Computed values

titanium-doped R3m InGaZnO4 with a dopant concentration of 3.1×10²¹ cm⁻³ (25% of the gallium sites), non-SOC calculation, crystal with distinct Ga and Zn layers, ordered array of charge-neutral dopants, undoped lattice constants from r2SCAN / DFT (r2SCAN) (remark: not checked against measurements; dopant states pin the Fermi level, so the carrier count is an estimate) / mean energy of the second-lowest minority-spin Ti d level in the conduction band (above the valence band edge) 4.21 eV / bottom of the second-lowest minority-spin Ti d level in the conduction band (above the valence band edge) 3.97 eV / top of the second-lowest minority-spin Ti d level in the conduction band (above the valence band edge) 4.55 eV / filling of the second-lowest minority-spin Ti d level in the conduction band 0.0 % / share on Ti of the second-lowest minority-spin Ti d level in the conduction band 76 %